Formula & Space group & System & Method & Remark & Result \\
\hline
F diffusion in bulk Cu & - & - & RPBE & the same calculation in r2SCAN missed its lab check & E$_m$(F_Cu–V_Cu) 0.91 eV; ΔE$_m$, F interstitial 0.16 eV \\
amorphous Ga-Zn-O with Ga:Zn = 5:1 & - & O atom (bonded to 2 Ga and 1 Zn; 2.87 Å from the defect) at an O vacancy (charge +2; the missing O was bonded to 3 Ga; nearest metals Ga at 2.0 Å, Ga at 2.2 Å, Ga at 2.2 Å, Ga at 3.1 Å and Ga at 3.6 Å) & DFT-r2SCAN & not checked against measurements; a learned potential made the glass; without the cell's charged background, about 0.2 eV higher per unit of positive charge; with the core hole its sign may differ & initial-state ΔBE(O 1s) vs. the O mean in the defect-free film 0.16 eV; initial-state O 1s core-level shift (CLS) from the same atom's binding energy in the pristine structure 0.33 eV \\
corundum (Al$_2$O$_3$) & - & Ta interstitial, M$_{tot}$ = 2 μ_B at q = -1, M$_{tot}$ = 1 μ_B at q = -2, metastable state at q = -2 & DFT-HSE06 & one charge is never the lowest (negative U); the spin is unsure; such barriers missed their lab check, and real ones can be far lower & classical activation energy for electron capture at charge -1, from the CC diagram 0.00 eV; Marcus barrier for electron capture in charge state -1 0.00 eV \\
rutile (TiO$_2$) & - & Cr on the Ti site, charge -1, spin 3/2, about D2h symmetry, nucleus: O with 2 Ti at 1.91 Å and 1 Cr at 1.99 Å, 1.99 Å from the atom with the most spin, mean of 2 alike & PBEsol on HSE06 geometries & - & ¹⁷O hyperfine coupling (A$_{xx}$ + A$_{yy}$ + A$_{zz}$)/3 3.78 MHz; anisotropic ¹⁷O hyperfine coupling constant b (A∥ = a + 2b) 0.52 MHz; oxygen-17 quadrupole coupling constant (QCC) -2.17 MHz; net unpaired spin inside the atomic Voronoi polyhedron 0.012 electrons \\
a free-standing (101) film of 16 cation layers cut from polar orthorhombic (Pca21) Hf0.5Zr0.5O2 & - & polar axis c, Hf and Zr in alternate planes, bare & PBEsol on r²SCAN+rVV10 geometries & not checked against measurements; it may have no barrier to the lower form; only metastable & E$_{vac}$(P+ face) − E$_{vac}$(P− face) -3.67 eV \\
antimonselite (Sb$_2$Se$_3$) & - & Ti on the Sb site, Wyckoff 4c, CN = 5 (Se), d$_{avg}$ = 2.84 Å & DFT-HSE06 & this charge state isn't settled & d$_{min}$(Ti–Se), q = +1 2.30 Å; Ti off-site displacement, q = +1 0.61 Å; d$_{min}$(Ti–Se), q = 0 2.38 Å; Ti off-site displacement, q = 0 0.55 Å; d$_{min}$(Ti–Se), q = -2 2.53 Å; Ti off-site displacement, q = -2 0.22 Å \\
Si–O bond cleavage in Si(OH)$_2$F-OSiH$_3$ (a cluster model of SiO$_2$) by HF in aqueous solution & - & 2 additional explicit water molecules, 1 M etchant, associative mechanism & ωB97M-V/C-PCM//B3LYP-D4 & this method missed its lab check; the change with temperature is unreliable & common logarithm of the transition-state theory (TST) rate per bond per second in 1 molar etchant at 80 °C 2.9 \\
β-Si$_3$N$_4$ & - & Fe on the Si site, charge state -1, 5 unpaired electrons & HSE06 (partly with r²SCAN force constants) + T-matrix & not checked against measurements; the defect's scattering is probably a little low; a charged defect's resonance can depend on the cell's size; leaves out scattering by the defect's spin or reorientation; this method makes the pure crystal's conductivity far too high & lowest phonon resonance frequency (sharp or broad resonance) in the scattering phase shifts 5.3 THz \\
interstitial F in amorphous Ga-Zn oxide (Ga:Zn = 2:1) & - & mean over 6 sites with 1 Ga + 1 Zn around the defect's anion, Fermi level at the conduction band minimum, against ½F2 & DFT-HSE06 & a learned potential made the glass; not checked against measurements & defect formation energy, q = -1 -3.63 eV \\
α-cristobalite SiO$_2$(101) slab with single (Q3) silanols at a coverage of 4.9 nm⁻² & - & O atom (in C5H14OSbSeSi; bonded to C and Sb; accepting an H bond from O) of the adsorbed product of the step O-Sb(OEt)2* + Se(SiMe3)2 → O-Sb(OEt)(Se(SiMe3))* + SiMe3(OEt) (earlier: Sb(OEt)3 binds at O-H and loses OEt as EtOH), surface coverage 0.61 nm⁻² & PBEsol ΔSCF on r²SCAN+rVV10 geometries & not checked against measurements; the product may have lower forms; less sure, as electrons probably drifted into a level that the hole pulls down & core-level O 1s binding-energy shift (relative to O bonded to C and Sb in gaseous Sb(OEt)3) 0.19 eV \\
reaction Ru(EtCp)2* → Ru(cyclo[C(CH2CH3)CCHCHCH])(EtCp)* + H* on Ru(10-15) precovered with 1.2 (EtCp) per nm² & - & slab cell with a surface area of 1.69 nm² & optB88-vdW//rev-vdW-DF2 & the same calculation in rev-vdW-DF2 missed its lab check on clean surfaces' barriers; an adsorbate's ring lies on the surface, and has nearly left its metal; an adsorbed state may be short-lived & activation energy from the adsorbed reactant 0.61 eV \\
cubic Y$_2$O$_3$ & Ia$\bar{3}$ & O–H complex ($\mathrm{O_{i}}$–$\mathrm{H_{i}}$), charge 0, spin 1/2, about C1 symmetry, nucleus: Y with 6 O at 2.25 to 2.30 Å, 4.18 Å from the atom with the most spin & DFT-HSE06 & this charge is never the stable one; the isotropic part lacks core polarization & ⁸⁹Y isotropic hyperfine coupling constant -4.15 MHz; A$_{dip}$(⁸⁹Y) (A∥ = A$_{iso}$ + 2A_dip) -1.71 MHz \\